First-principles data

| formula | system | functional | remark | result |
|---|---|---|---|---|
| reaction Ru(EtCp)(dmpd)* → Ru(CH3C(CH)CHC(CH2)CH3)(EtCp)* + H* on Ru(0001) precovered with 5.0 O per nm² | 1.59 nm² cell, dmpd: 2,4-dimethylpentadienyl | harmonic transition-state theory on rev-vdW-DF2 | this method missed its lab check on clean surfaces' barriers; may be too fast, as any rise to the separated fragments isn't counted | lg(k_fwd/s⁻¹) at 200 °C 8.4; lg(k_fwd/s⁻¹) at 300 °C 9.2; lg(k_fwd/s⁻¹) at 400 °C 9.8 |
| the reaction MoCp(CO)2(NO)* → Mo(cyclo[CCHCHCHCH])(CO)2(NO)* + H* on Mo(111) | - | harmonic transition-state theory on optB88-vdW//rev-vdW-DF2 | the same calculation in rev-vdW-DF2 missed its lab check on barriers; the barrier may be too low, as DFT didn't follow the whole path; it probably has a faster way to split | lg(k_fwd/s⁻¹) at 200 °C 4.6; lg(k_fwd/s⁻¹) at 300 °C 6.3; lg(k_fwd/s⁻¹) at 400 °C 7.4; log10(k_rev/s⁻¹) at 300 °C, per site at unit coverages 9.4; log₁₀ of the surface reaction probability per collision from the gas phase at 300 °C 0.0 |